First-principles data

AgSbSO2F6 (010) surface (space group P2_1/c), terminated by O (out of SO), with F, F, O, S (out of SO) and 2 F beneath, from the bulk band edges
functional: r2SCAN
ionization energy: 8.09 eV

Sr2CuGaO3S (space group P4/nmm), dysprosium substitutional on strontium (Dy_Sr), 2c site (0.25, 0.25, 0.18)
functional: r²SCAN with HSE06 band edges
remark: 4f levels left out
transition level above valence band (+1/0): 2.04 eV
transition level below conduction band (+1/0): 0.02 eV